Simulation summary

HSE06 gives Bi replacing Si at the interface between C49-TiSi2(021) and Si(110) (sheet concentration of 1.19×10¹⁴ atoms/cm²) (remark: the contact is strongly strained; an idealized interface; the same calculation in r2SCAN failed its lab check) a ΔE vs. main interface site (Si site, Si interior) of 1.69 eV, an energy at the substitutional site in the third Si atomic layer relative to the main interface site of 1.14 eV, a substitutional impurity energy in the first atomic plane of silicon, referenced to the principal interfacial site of 0.00 eV and a relative energy of a dopant substituting for Si in bulk C49-TiSi2 (main interface site = 0) of 2.25 eV.

HSE06 predicts that NiGe(101) film on Ge(111) substrate, La on the Ni site at the interface (sheet concentration of 1.79×10¹⁴ atoms/cm²) (remark: another sort of site lies lower; a lone dopant may differ; an idealized interface; the same calculation in r2SCAN failed its lab check) has an energy change on moving from the main interface site to an interstitial site in the interface of -0.34 eV, an energy at the Ni site in the second atomic layer of NiGe relative to the main interface site of 0.00 eV and an E(Ni site, bulk NiGe) − E(main interface site) of 3.41 eV.

r2SCAN gives substitutional N on the Si site at the GaP/Si(001) interface (sheet concentration of 1.69×10¹⁴ atoms/cm²) (remark: another sort of site lies lower) a ΔE vs. main interface site (Si site, Si interior) of 0.52 eV, an energy of the interstitial configuration in the interior of silicon, measured from the primary interface site of 0.29 eV, an energy at the substitutional site in the seventh Si atomic layer relative to the main interface site of 0.56 eV, an energy at the substitutional site in the third Si atomic layer relative to the main interface site of 0.60 eV, a dopant energy on the Si lattice site in the second Si atomic layer from the interface, relative to the primary interface site of 0.00 eV and an energy change on moving from the main interface site to an interstitial site in the interface of -0.28 eV.

r2SCAN predicts that oxygen at an interfacial interstitial position in the TiSi(001)/Si(111) contact (sheet concentration of 1.95×10¹⁴ atoms/cm²) (remark: the contact is strongly strained; an idealized interface; this method failed its lab check) has an energy of the interstitial configuration in the interior of silicon, measured from the primary interface site of 0.09 eV, an energy change on moving from the main interface site to an interstitial site in the interface of 0.00 eV and a ΔE (interstitial in TiSi interior minus main interface site) of 0.67 eV.

r2SCAN gives H_i at the Mo(110)/4H-SiC(0001) interface (sheet concentration of 1.22×10¹⁴ atoms/cm²) (remark: the contact is strongly strained; a lone dopant may differ; an idealized interface; this method failed its lab check on Si and Ge) a relative energy of the interstitial in the interior of 4H-SiC (main interface site = 0) of 2.97 eV, an energy change on moving from the main interface site to an interstitial site in the interface of 0.00 eV and an energy of the interstitial configuration in the interior of molybdenum, measured from the primary interface site of 0.88 eV.

r2SCAN gives tellurium substituted for arsenic or phosphorus at the interface between In0.5Ga0.5P and the GaAs(001) substrate (sheet concentration of 1.56×10¹⁴ atoms/cm²) an E(As site, bulk GaAs) − E(main interface site) of 0.02 eV, an E(As site, 7th GaAs atomic layer) − E(main interface site) of 0.02 eV, an energy relative to the main interface site (As site, third atomic layer of GaAs) of 0.01 eV, an impurity energy on the As sublattice in the first atomic plane of GaAs, referenced to the principal interfacial site of 0.00 eV, an energy at the P site in the second atomic layer of In0.5Ga0.5P relative to the main interface site of 0.00 eV and an E(P site, bulk In0.5Ga0.5P) − E(main interface site) of -0.01 eV.

r2SCAN gives N replacing Si at the interface between C49-TiSi2(021) and Si(110) (sheet concentration of 1.19×10¹⁴ atoms/cm²) (remark: another sort of site lies lower; the contact is strongly strained; a lone dopant may differ; an idealized interface; this method failed its lab check) an energy change on moving from the main interface site to an interstitial site in the interface of -0.83 eV, a relative energy of the interstitial in the interior of C49-TiSi2, with the main interface site as zero of 1.52 eV and a relative energy of a dopant substituting for Si in bulk C49-TiSi2 (main interface site = 0) of 1.94 eV.

HSE06 predicts that N_Si substitutional impurity at the PtSi(110)∥Si(111) interface (sheet concentration of 1.3×10¹⁴ atoms/cm²) (remark: another sort of site lies lower; an idealized interface; the same calculation in r2SCAN failed its lab check) has an energy at the substitutional site in the third Si atomic layer relative to the main interface site of 1.35 eV, an impurity energy on the Si sublattice in the first atomic plane of PtSi, referenced to the principal interfacial site of 0.00 eV, an energy at the Pt site in the second atomic layer of PtSi relative to the main interface site of -1.10 eV and an E(Si site, bulk PtSi) − E(main interface site) of 3.63 eV.